DFT results

With r2SCAN+D4, we obtain for H incorporated on the O sublattice (H_O) (site 1 of 2) in NaBaBO3 [No. 12] (1 in 24) a total spin moment per cell of 1 μB and a largest local magnetic moment (spin contribution) of 0.073 μB.
With HSE06, we obtain for Se incorporated on the O sublattice (Se_O) (site 1 of 4) in CaGa4O7 [No. 15] (1 in 14) a calculated max. energy gap near EF of 2.666 eV and a calculated HOMO-LUMO energy gap ΔEHL of 2.666 eV.
With MACE-MPA-0 (machine-learned potential), we obtain for HfZr4Zn [P4/mmm] an arithmetic mean of the Voigt and Reuss shear moduli of 28.70 GPa, a VRH-averaged elastic modulus E of 78.17 GPa, an elastic modulus C11 of 132.8 GPa, an elastic modulus C12 of 56.16 GPa, an elastic modulus C13 of 90.61 GPa and an elastic modulus C33 of 109.1 GPa.
Calculations on Y7Pt2Se2 [No. 44] with MACE-MPA-0 (machine-learned potential) (remark: without LO-TO splitting) yield a highest-frequency Γ mode without LO–TO splitting of 164 cm⁻¹.
Calculations on NaSr2InBr6 [R3] with HSE06 yield an a-axis lattice constant of 7.864 Å and a cell length c of 20.89 Å.
With rVV10, we obtain for La2SeF2Cl2 [No. 166] a mh* (harmonic average over directions) of 0.975 m_0, an arithmetic mean of the Voigt and Reuss shear moduli of 22.98 GPa, a VRH-averaged elastic modulus E of 58.77 GPa, an elastic modulus C11 of 126.7 GPa and an elastic modulus C12 of 61.58 GPa.
Calculations on In2STe2 [No. 43] with HSEsol yield a calculated max. energy gap near EF of 1.791 eV and a calculated HOMO-LUMO energy gap ΔEHL of 1.791 eV.
With r2SCAN+rVV10, we obtain for Mg incorporated on the Hg sublattice (Mg_Hg) in cinnabar-type mercury(II) selenide (1 in 12) an a-axis lattice constant of 4.238 Å, a cell length c of 9.816 Å, a mean dopant-site bond length (CN = 2) of 2.576 Å and a change in average atomic volume of -1.194 %.
With HISS, we obtain for a neutral Ag antisite on the Ca site (Ag_Ca) in Ca2AgGa3Al4 [No. 115] (30-atom cell) a DOS within ~0.4 eV of EF of 0.210 states/eV per atom.
Calculations on Hf2CSe [R3m] with PET-OMAD-S (machine-learned potential) yield a bulk modulus of 159 GPa.
With r2SCAN+SOC, we obtain for Nb substituting for V (site 2 of 2) in V2WMoSi8 [P2/m] (1 in 4) a DOS within ~0.4 eV of EF of 0.296 states/eV per atom.
Calculations on CuGePS(11-20) surface [No. 160] (5.6 Å film) with HISS (remark: doubtful) yield a calculated Eg (direct) of 0.579 eV.